First-principles data

Cu3Mg2CdP4 (P-42m) | PBEsol | unit-cell parameter a: 5.573 Å | c-axis length: 5.732 Å | volumetric mass density: 4.435 g/cm3 | mean NN distance: 2.405 Å